HSE06 on r2SCAN geometries run on Ga-Zn-O in the amorphous phase (Ga:Zn at. ratio 5:1), O atom (neighbours Ga at 1.90 Å (which has 3 O), Ga at 1.92 Å (4 O), Ga at 1.95 Å (5 O); 6.61 Å from the defect) at an O vacancy (charge +1; the missing O was bonded to 4 Ga; nearest metals Ga at 1.8 Å, Ga at 2.0 Å, Ga at 2.2 Å, Ga at 2.4 Å and Ga at 3.0 Å) (remark: not checked against measurements; a learned potential made the glass; this form is never the stable one in HSE06) finished: oxygen-17 isotropic hyperfine coupling (HFC) = -97.0 MHz, ¹⁷O hyperfine coupling Axx (smallest-magnitude principal value) = -84.0 MHz, principal value of A(¹⁷O) with the second-largest magnitude = -85.0 MHz, principal ¹⁷O HFCC (largest in magnitude) = -122 MHz
LAK on r2SCAN geometries run on amorphous InGaZnO4 (cooled at 270 K/ps), O atom (neighbours Ga at 1.88 Å (which has 4 O), Ga at 1.92 Å (4 O), In at 2.23 Å (4 O); 2.97 Å from the defect) at an O vacancy holding one H (charge 0; as H on metal; the missing O was bonded to 1 In and 2 Ga; nearest metals Ga at 1.7 Å, Ga at 1.7 Å, Zn at 2.9 Å, In at 3.4 Å and Zn at 3.5 Å) (remark: not checked against measurements; a learned potential made the glass; this form is never the stable one in HSE06) finished: oxygen-17 isotropic hyperfine coupling (HFC) = -58.2 MHz, ¹⁷O hyperfine coupling Axx (smallest-magnitude principal value) = -48.2 MHz, principal value of A(¹⁷O) with the second-largest magnitude = -48.3 MHz, principal ¹⁷O HFCC (largest in magnitude) = -78.3 MHz
r2SCAN run on amorphous Ga2O3, O atom (neighbours Ga at 1.87 Å (which has 4 O), Ga at 1.88 Å (4 O), Ga at 1.89 Å (3 O); 3.6 Å from the defect) at an O vacancy holding one H (charge 0; as H on metal; the missing O was bonded to 3 Ga; nearest metals Ga at 1.9 Å, Ga at 2.1 Å, Ga at 2.3 Å, Ga at 3.1 Å and Ga at 3.1 Å) (remark: not checked against measurements; a learned potential made the glass; this form is never the stable one in HSE06) finished: oxygen-17 isotropic hyperfine coupling (HFC) = -100 MHz, ¹⁷O hyperfine coupling Axx (smallest-magnitude principal value) = -91.0 MHz, principal value of A(¹⁷O) with the second-largest magnitude = -92.0 MHz, principal ¹⁷O HFCC (largest in magnitude) = -118 MHz
HSE06 on r2SCAN geometries run on amorphous In-Ga-Zn oxide (In:Ga:Zn = 4:2:3), O atom (neighbours Zn at 1.91 Å (which has 4 O), Zn at 1.97 Å (4 O), In at 2.15 Å (5 O), In at 2.36 Å (6 O); 2.5 Å from the defect) at an O vacancy with one H 3.5 Å away (charge 0; as H on metal; the missing O was bonded to 1 In, 1 Ga and 2 Zn; the metals nearest to the vacant site are In at 1.7 Å, In at 2.2 Å, In at 2.3 Å, Zn at 2.9 Å and Ga at 3.4 Å) (remark: not checked against measurements; a learned potential made the glass; this form is never the stable one in HSE06) finished: oxygen-17 isotropic hyperfine coupling (HFC) = -23.7 MHz, ¹⁷O hyperfine coupling Axx (smallest-magnitude principal value) = -16.0 MHz, principal value of A(¹⁷O) with the second-largest magnitude = -16.1 MHz, principal ¹⁷O HFCC (largest in magnitude) = -39.1 MHz
LAK on r2SCAN geometries run on a-InGaZnO (In:Ga:Zn = 2:3:1), O atom (neighbours Ga at 1.85 Å (which has 4 O), In at 2.09 Å (5 O), In at 2.21 Å (5 O); 2.16 Å from the defect) at an O vacancy (charge +1; the missing O was bonded to 1 In and 2 Ga; nearest metals Ga at 1.8 Å, In at 2.0 Å, Ga at 2.2 Å, Zn at 3.0 Å and In at 3.2 Å) (remark: not checked against measurements; a learned potential made the glass; this form is never the stable one in HSE06) finished: oxygen-17 isotropic hyperfine coupling (HFC) = -54.5 MHz, ¹⁷O hyperfine coupling Axx (smallest-magnitude principal value) = -42.7 MHz, principal value of A(¹⁷O) with the second-largest magnitude = -43.0 MHz, principal ¹⁷O HFCC (largest in magnitude) = -77.7 MHz
r2SCAN run on In-Ga-O in the amorphous phase (In:Ga at. ratio 1:1), O atom (neighbours Ga at 1.92 Å (which has 5 O), Ga at 1.99 Å (6 O), Ga at 2.11 Å (5 O), In at 2.30 Å (4 O); 3.49 Å from the defect) at an O vacancy holding one H (charge 0; as H on metal; the missing O was bonded to 1 In and 2 Ga; nearest metals Ga at 2.0 Å, Ga at 2.3 Å, In at 2.4 Å, In at 2.7 Å and In at 3.5 Å) (remark: not checked against measurements; a learned potential made the glass; this form is never the stable one in HSE06) finished: oxygen-17 isotropic hyperfine coupling (HFC) = -44.7 MHz, ¹⁷O hyperfine coupling Axx (smallest-magnitude principal value) = -31.9 MHz, principal value of A(¹⁷O) with the second-largest magnitude = -32.0 MHz, principal ¹⁷O HFCC (largest in magnitude) = -70.4 MHz
LAK on r2SCAN geometries run on Ga-Zn-O in the amorphous phase (Ga:Zn at. ratio 1:1), O atom (neighbours Ga at 1.84 Å (which has 4 O), Zn at 1.98 Å (4 O), Zn at 2.02 Å (3 O), Zn at 2.08 Å (5 O); 3.36 Å from the defect) at an O vacancy holding one H (charge 0; as H on metal; the missing O was bonded to 1 Ga and 3 Zn; nearest metals Zn at 1.8 Å, Ga at 1.9 Å, Zn at 1.9 Å, Zn at 2.0 Å and Zn at 3.7 Å) (remark: not checked against measurements; a learned potential made the glass; it may ionize in a larger cell; this form is never the stable one in HSE06) finished: oxygen-17 isotropic hyperfine coupling (HFC) = -51.3 MHz, ¹⁷O hyperfine coupling Axx (smallest-magnitude principal value) = -43.8 MHz, principal value of A(¹⁷O) with the second-largest magnitude = -44.3 MHz, principal ¹⁷O HFCC (largest in magnitude) = -65.7 MHz
LAK on r2SCAN geometries run on a-InGaZnO (In:Ga:Zn = 1:1:4), O atom (neighbours Ga at 1.84 Å (which has 4 O), Ga at 1.85 Å (3 O), Zn at 1.95 Å (4 O); 2.91 Å from the defect) at an O vacancy with one H 2.5 Å away (charge 0; as H on metal; the missing O was bonded to 1 In, 1 Ga and 2 Zn; the metals nearest to the vacant site are Ga at 1.8 Å, Zn at 2.1 Å, In at 2.4 Å, Zn at 2.5 Å and Ga at 3.3 Å) (remark: not checked against measurements; a learned potential made the glass; this form is never the stable one in HSE06) finished: oxygen-17 isotropic hyperfine coupling (HFC) = -29.8 MHz, ¹⁷O hyperfine coupling Axx (smallest-magnitude principal value) = -17.9 MHz, principal value of A(¹⁷O) with the second-largest magnitude = -18.1 MHz, principal ¹⁷O HFCC (largest in magnitude) = -53.3 MHz
HSE06 on r2SCAN geometries run on In-Zn-O in the amorphous phase (In:Zn at. ratio 1:5), O atom (neighbours Zn at 1.98 Å (which has 2 O), Zn at 2.04 Å (4 O), Zn at 2.16 Å (4 O), In at 2.22 Å (5 O), Zn at 2.28 Å (4 O); 3.1 Å from the defect) at an O vacancy holding one H (charge 0; as H on metal; the missing O was bonded to 1 In and 3 Zn; nearest metals Zn at 1.7 Å, Zn at 2.0 Å, Zn at 2.2 Å, In at 2.7 Å and Zn at 3.2 Å) (remark: not checked against measurements; a learned potential made the glass) finished: oxygen-17 isotropic hyperfine coupling (HFC) = -56.2 MHz, ¹⁷O hyperfine coupling Axx (smallest-magnitude principal value) = -44.9 MHz, principal value of A(¹⁷O) with the second-largest magnitude = -45.1 MHz, principal ¹⁷O HFCC (largest in magnitude) = -78.6 MHz
HSE06 on r2SCAN geometries run on Ga-Zn-O in the amorphous phase (Ga:Zn at. ratio 1:5), O atom (neighbours Ga at 1.82 Å (which has 4 O), Zn at 1.93 Å (3 O), Zn at 1.95 Å (4 O); 3.51 Å from the defect) at an O vacancy holding one H (charge 0; as H on metal; the missing O was bonded to 4 Zn; nearest metals Zn at 2.0 Å, Zn at 2.0 Å, Zn at 2.1 Å, Zn at 2.3 Å and Zn at 3.5 Å) (remark: not checked against measurements; a learned potential made the glass; it may ionize in a larger cell; this form is never the stable one in HSE06) finished: oxygen-17 isotropic hyperfine coupling (HFC) = -66.3 MHz, ¹⁷O hyperfine coupling Axx (smallest-magnitude principal value) = -56.4 MHz, principal value of A(¹⁷O) with the second-largest magnitude = -57.0 MHz, principal ¹⁷O HFCC (largest in magnitude) = -85.6 MHz
LAK on r2SCAN geometries run on amorphous In-Ga-Zn oxide (In:Ga:Zn = 1:3:6), O atom (neighbours Ga at 1.86 Å (which has 4 O), Ga at 1.87 Å (3 O), Zn at 1.96 Å (5 O); 3.31 Å from the defect) at an O vacancy holding one H (charge 0; as H on metal; the missing O was bonded to 1 In, 1 Ga and 1 Zn; nearest metals Ga at 2.1 Å, Zn at 2.2 Å, In at 2.2 Å, Zn at 3.3 Å and Zn at 3.5 Å) (remark: not checked against measurements; a learned potential made the glass; it may ionize in a larger cell; this form is never the stable one in HSE06) finished: oxygen-17 isotropic hyperfine coupling (HFC) = -83.0 MHz, ¹⁷O hyperfine coupling Axx (smallest-magnitude principal value) = -74.0 MHz, principal value of A(¹⁷O) with the second-largest magnitude = -74.0 MHz, principal ¹⁷O HFCC (largest in magnitude) = -99.0 MHz
r2SCAN run on amorphous Ga-Zn oxide (Ga:Zn = 2:1), O atom (neighbours Ga at 1.77 Å (which has 3 O), Ga at 1.93 Å (5 O), Ga at 2.08 Å (5 O); 2.64 Å from the defect) at an O vacancy (charge +1; the missing O was bonded to 2 Ga and 1 Zn; nearest metals Ga at 1.7 Å, Ga at 1.7 Å, Zn at 2.1 Å, Zn at 3.6 Å and Zn at 3.8 Å) (remark: not checked against measurements; a learned potential made the glass; this form is never the stable one in HSE06) finished: oxygen-17 isotropic hyperfine coupling (HFC) = -20.2 MHz, ¹⁷O hyperfine coupling Axx (smallest-magnitude principal value) = -6.0 MHz, principal value of A(¹⁷O) with the second-largest magnitude = -6.7 MHz, principal ¹⁷O HFCC (largest in magnitude) = -47.8 MHz